Formula & Symmetry & System & Theory & Remark & Result \\
\hline
adsorbate-free AlN(10$\bar{1}$0) & - & ordered monolayer of the thiol C2H6S (R-SH → RS* + H*, R = ethyl, H* on a surface anion), molecules packed at 3.24 per nm², 1 to a cell & r²SCAN+rVV10 on rev-vdW-DF2 geometries & not checked against measurements & energy of reaction per attached molecule starting from the unfunctionalised substrate and the gas (negative if downhill) -3.31 eV \\
diamond-cubic Ge & Fd-3m & Pd on Ge's site, in its lowest form at each charge & HSE & the spin is unsure & algebraically smallest eigenvalue of P$_{ij}$, the elastic dipole tensor, in the -1 charge state with E$_F$ at the valence-band edge (positive if the crystal expands) -6.6 eV; P$_2$ (principal elastic dipole components ordered P$_1$ ≤ P$_2$ ≤ P$_3$, positive = expansive), q = -1, E$_F$ = E$_{VBM}$ -1.9 eV; maximum eigenvalue of the elastic dipole tensor P$_{ij}$ for q = -1 and E$_F$ = E$_{VBM}$ (positive = expansive) 7.5 eV \\
α-cristobalite SiO2(101) with 4.9 F per nm² & - & etch step (*O)3SiF + HF(g) + NH3(g) → (*O)2SiF2 + *OH + NH3(g) (HF breaking the Si-O back bond, with NH3 as the proton's relay), 1.63 nm² cell & HSE06-D3(BJ)//r²SCAN+rVV10 with a CCSD(T) cluster correction & not checked against measurements & E$_{coads}$ (both molecules before reaction, negative when bound) -0.90 eV; ΔE$_{rxn}$ with reactants and products at infinite separation -0.25 eV; energy of the adsorbed products relative to the separated reactants -0.62 eV; desorption energy E$_{des}$ of the volatile product 0.37 eV \\
rock salt AlN with Li on 4.17% of the cation sites and P on 4.17% of the cation sites & - & stress-free, one quasi-random Al44Li2P2N48 cell & r²SCAN & the same calculation in r2SCAN+rVV10 missed its lab check & ΔE vs. wurtzite (B4) 366.8 meV per formula unit \\